Calculated properties

When SbB₃P₂As₂ (#156) is calculated with r2SCAN+D3(BJ)-ATM+SOC, the mean atomic volume is 16 Å^3/atom.
We ran MACE-MPA-0 (machine-learned potential) on SrMg₃O₄ (#65) and found that its mean atomic volume is 12 Å^3/atom.
When D022 Ni₃Ta (-3.6% (001) biaxial strain, out-of-plane dimension fixed) is calculated with PET-OMat-S (machine-learned potential), the frequency of the lowest Γ-point optical mode (negative values denote imaginary frequencies) is 172.0 cm⁻¹.
We ran r2SCAN on ordered Rb₀.₅K₀.₅O (#15) and found that its D_calc is 3.173 g/cm³, its average nearest-neighbor distance is 2.109 Å, its cell length a is 6.906 Å, its unit-cell parameter b is 7.150 Å, its unit-cell parameter c is 6.654 Å and its lattice angle β of the conventional cell is 94.07 deg.
When Rb₂CsAsF₆ (#146) is calculated with HSE06, the mean atomic volume is 21 Å^3/atom.
We ran r2SCAN on SnAg₂CoSe₄ (#82) (remark: not the ground state) and found that its mean atomic volume is 26 Å^3/atom.
We ran HISS on AuSrAs (#187) and found that its mean atomic volume is 25 Å^3/atom.
When CuAu-ordered CuAlSe2 (P-4m2) is calculated with HSE06, the theoretical direct band gap is 1.922 eV. Experiment gives CuAlSe2 (I-42d) a band gap of 2.6 eV.